Calculated properties

GaSI (space group I41/a) was studied in r²SCAN+rVV10 (remark: without LO-TO splitting), where its highest optical phonon frequency at Γ equals 358 1/cm.

Ni2ZnSi2 (space group P-3m1) was studied in r2SCAN, where its volumetric mass density equals 6.36 g cm⁻³, its decomposition energy ΔEd (compound minus competing phases) equals 19 meV/atom and its electronic DOS g(EF) equals 0.22 per eV per atom.

Within r²SCAN+rVV10, the AgPtPS2 (010) surface (space group Cmc21) is found to have an ionization energy of 4.22 eV.

the WSi (201) surface (space group P213) was studied in r2SCAN, where its E_vac − EF equals 4.64 eV.

the Sc3Ni4Ge4 (015) surface (space group Immm) (nonmagnetic calculation) was studied in r²SCAN+rVV10, where its E_vac − EF equals 4.20 eV.

Within r2SCAN, Mg2CdSe3 (space group Cmc21) (remark: without LO-TO splitting) is found to have a highest optical phonon frequency at Γ of 288 1/cm.

Within isotropic Eliashberg theory in r²SCAN, NiPt3Si4 (space group P21/m) is found to have an isotropic Eliashberg Tc of 0.1 K.

Within Boltzmann equation in the hybrid HSE06, CdGa4As4S (space group R3m) is found to have a κL,max/κL,min at 300 K (HSE06, BTE) of 1.98, a lowest principal lattice thermal conductivity (LTC) at 300 K from an HSE06 phonon BTE calculation of 10.29 W m-1 K-1, a mode-averaged phonon linewidth normalized by frequency at 300 K with the HSE06 hybrid functional of 0.7 % and an orientationally averaged κph at T = 300 K from the BTE with HSE06 force constants of 16.98 W m-1 K-1.

Within r2SCAN, Li2HfN2 (space group P-3m1) is found to have a modulus of elasticity in shear of 129 GPa and a modulus of elasticity of 299 GPa.

Within r2SCAN, Hf2CoAl8 (space group P4/mmm) is found to have a modulus of elasticity in shear of 81 GPa and a modulus of elasticity of 198 GPa.

Within HSE06, CaVO2 (space group I41/amd) is found to have a calculated direct band gap of 3.52 eV.

BaGdCl5 (space group C2/c) was studied in HSE06, where its calculated direct band gap equals 5.25 eV.

Within HSE06, GeSiSe3 (space group C2/m) is found to have a calculated E_gap of 1.54 eV.

YTa2N4 (space group Cmcm) was studied in r2SCAN, where its maximum zone-center phonon frequency without the nonanalytic correction equals 742 1/cm, its wavenumber of the softest optical phonon equals 70 1/cm and its phonon ω_rms equals 415 1/cm.

Within r2SCAN, InAlN2 (space group Pna21) (remark: without LO-TO splitting) is found to have a highest optical phonon frequency at Γ of 736 1/cm.

YCrTeO6 (space group P-31c) was studied in r²SCAN+U, where its volume per atom equals 12.3 Å^3/atom.

Ti3NbAl2C2 (space group P3m1) was studied in r2SCAN, where its modulus of elasticity in shear equals 125 GPa and its modulus of elasticity equals 297 GPa.

Within r2SCAN, Mg2ZnS3 (space group Cmc21) is found to have a volume per atom of 21.6 Å^3/atom.

Within r2SCAN, Na2HgGeTe4 (space group I-42m) is found to have a volumetric mass density of 5.66 g cm⁻³, a decomposition energy ΔEd (compound minus competing phases) of 38 meV/atom and an atomization energy per atom of 2.46 eV atom⁻¹.

Within r²SCAN+rVV10, the TiGeTe6 (100) surface (space group C2/m) is found to have an ionization energy of 4.91 eV.

Ti6CO2 (space group P-31m) was studied in r2SCAN, where its volume per atom equals 12.4 Å^3/atom.

Within r2SCAN, Lu4SiSe3 (space group I4/mmm) is found to have a net magnetization of 0.00 μB/atom.

Within r²SCAN+U, ErCu6O8Cl (space group Fm-3m) (remark: 4f moments left out) is found to have a largest atomic magnetic moment of 0.53 μ_B, a μ_0M_s of 0.24 T, a magnitude of the spin polarisation of the Fermi-level density of states of 100 % and a FM stabilisation energy against the most favourable competing order of 19 meV per magnetic atom.

Within r2SCAN, NiBe2 (space group I4/mmm) is found to have a largest atomic magnetic moment of 0.36 μ_B, a μ_0M_s of 0.16 T, a magnitude of the spin polarisation of the Fermi-level density of states of 14 % and a FM stabilisation energy against the most favourable competing order of 5 meV per magnetic atom.

SrGa2As2 (space group P2/m) was studied in DD-RSH-CAM with spin-orbit coupling, where its calculated DD-RSH-CAM direct–fundamental gap difference Eg,dir − Eg equals 0.00 eV.

diaspore-type scandium oxyhydroxide was studied in r2SCAN, where its maximum directional lattice thermal conductivity at 300 K from the Boltzmann transport equation with r2SCAN equals 26.32 W m-1 K-1.

Within PBEsol against the same mixture relaxed again, hafnium titanate (space group P21212) (compare: mixture) is found to have a ΔE vs. competing-phase mixture (PBEsol) of 53 meV/atom.

Within r²SCAN+U, Zr15VO32 (space group P1) is found to have a volume per atom of 11.7 Å^3/atom.

Within r2SCAN, Gd2HfO5 (space group Cmcm) is found to have a volume per atom of 16.0 Å^3/atom.

Within AMSET without the carriers' screening of phonons (r²SCAN's bands fitted to HSE06's, with spin-orbit coupling), calcium tungstate (space group I41/a) is found to have a μn at 900 K from AMSET of 0.0 cm²/Vs, a (S²σ)_max (n-type, T = 900 K, AMSET) of 1.2 μW/(cm K²), a thermoelectric power from AMSET for 10¹⁹ electrons/cm³ at 900 K of -582 μV/K, a maximum n-type thermoelectric figure of merit at 900 K for an assumed κL of 0.11, an electron mobility μe at 900 K along the second-highest-mobility axis (AMSET) of 0.0 cm²/Vs and an inverse electron lifetime due to polar phonons in the impurity-free crystal at 900 K of 1091.9 per ps.

Within r2SCAN, the Sr2V3O9 (111) surface (space group Cc) (remark: may be polar) is found to have a surface energy σ of 0.72 J/m2.

W2N (space group I41/amd) was studied in HSE06, where its calculated E_gap equals 0.00 eV.